Simulation summary

formula; space group; system; functional; density of states within about 0.4 eV of the Fermi level [states/eV per atom]
Si6C; R3m; Ge substituting for C (site 1 of 2), 1 in 8; GFN1-xTB (tight binding); 0.101